Calculations on AlTiN2 (R3m, No. 160) with PBE (remark: without LO-TO splitting) yield a top optical phonon of 649 cm-1.
With PBEsol, we obtain for NbVC2 (Fd-3m, No. 227) (remark: doubtful: it includes the strain energy of another functional's geometry) an energy of formation of -0.54 eV/atom.
With SevenNet-l3i5 (machine-learned potential), we obtain for Sc5InN6 (Cmmm) (+2% biaxial strain in the (100) plane) an energy relative to the unstrained cell of 10.38 meV/atom and a mean in-plane stress, positive in tension of 6.723 GPa.
With MACE-MPA-0 (machine-learned potential), we obtain for ordered Mg0.5Zn0.5GeO3 (Cm, No. 8) a volume of 11.5 Å³/atom.
Calculations on FeCl2 (C2/m) (+1.5% uniaxial strain along [010]) with rev-vdW-DF2 (remark: not the ground state) yield a largest spin moment on one atom of 3.447 μB. As measured, unstrained FeCl2 (hexagonal, R-3m) has an ordered moment of 4.4 μB (for Fe, neutron diffraction).
Calculations on AlBP2 (P3m1, No. 156) with r2SCAN+D3(BJ) (remark: doubtful: it includes the strain energy of another functional's geometry) yield an energy of formation of -0.29 eV/atom.
With GW (G0W0 from PBE), we obtain for ZnBeSeTe (Pmm2, No. 25) (under biaxial strain of +1.2% in the (100) plane) a computed band gap of 2.20 eV.
Calculations on Pb3CdTe4 (Imma) with GFN1-xTB (tight binding) yield a volume of 29.9 Å³/atom.
With RPBE, we obtain for Ga2W3Hf3 (R32, No. 155) a density of states within about 0.2 eV of the Fermi level of 1.042 states/eV per atom.
With LDA, we obtain for sinoite (disilicon dinitride oxide) ([100] axis strained uniaxially by -1.2%) a mean electron mass of 0.48 m_e.
Calculations on SrCaZrTiO6 (P-42c) (+2% uniaxial strain along [001], other dimensions held) with LDA yield a hole mass (harmonic mean over directions) of 1.077 m_e, an energy relative to the unstrained cell of 5.699 meV/atom and a uniaxial stress, positive in tension of 7.251 GPa.
With r2SCAN, we obtain for GeBi2Sb2Te7 (P3m1, No. 156) (+3% biaxial (0001) strain at constant perpendicular cell length) a mean electron mass of 0.16 m_e.
Calculations on ZrAl2BaO6 (R32, No. 155) (at 6 GPa) with HSE06 yield a computed smallest direct gap of 4.614 eV.
Calculations on ZrAl2PbO6 (R32, No. 155) with MACE-MPA-0+D3(BJ) (machine-learned potential) yield a volume of 10.7 Å³/atom.
With MACE-MPA-0 (machine-learned potential), we obtain for PdPb2O3 (Immm, No. 71) (remark: without LO-TO splitting) a top optical phonon of 497 cm-1.
Calculations on V2O5 (divanadium pentoxide) (I4/mmm, No. 139) (at 12 GPa) with PBEsol yield a computed band gap of 0.00 eV. Experiment gives V2O5 (Pmmn) at ambient pressure a band gap of 2.23 eV.
Calculations on V2MnP4O14 (P-1, No. 2) with PBE+U yield a largest spin moment on one atom of 4.690 μB.
Calculations on TlO4F (F-43m, No. 216) with SevenNet-l3i5 (machine-learned potential) yield a lowest optical phonon at the zone centre (negative if imaginary) of -570.8 cm⁻¹.
With PET-OMat-S (machine-learned potential), we obtain for Mo2TaCN2 (Cm, No. 8) (under biaxial strain of -0.8% in the (100) plane) a volume of 10.4 Å³/atom.
Calculations on HfW3Si4 (Pmm2) with PET-OMAD-S (machine-learned potential) yield a bulk modulus of 175 GPa.
With r2SCAN, we obtain for VTa3O10 (Amm2, No. 38) (under biaxial strain of +1.6% in the (001) plane) an energy relative to the unstrained cell of 4.703 meV/atom and a mean in-plane stress, positive in tension of 2.872 GPa.
With r2SCAN, we obtain for ordered ZnS0.5Se0.5 (P-4m2, No. 115) (+2.25% biaxial (001) strain at constant perpendicular cell length) an energy relative to the unstrained cell of 8.956 meV/atom and a mean in-plane stress, positive in tension of 3.057 GPa.
With PET-OMat-S (machine-learned potential), we obtain for Ir3Pd2RuSi3 (Amm2, No. 38) an energy of formation of -0.47 eV/atom.
With MACE-MPA-0 (machine-learned potential), we obtain for DyTlSeTe (R3m) a lowest optical phonon at the zone centre (negative if imaginary) of 37.87 cm⁻¹.